Computed values

HSE06 hybrid DFT predicts that Hf on Ga's site next to In on Ga's site in β-Ga2O3 (C2/m) has a binding energy Eb (Fermi level at the host's own trapped hole's level, positive means attraction) of 0.00 eV, a binding energy Eb (Fermi level in the middle of the gap, positive means attraction) of 0.00 eV, a binding energy Eb (Fermi level at the conduction band minimum, positive means attraction) of 0.00 eV and a binding energy Eb (neutral defects, positive means attraction) of 0.00 eV.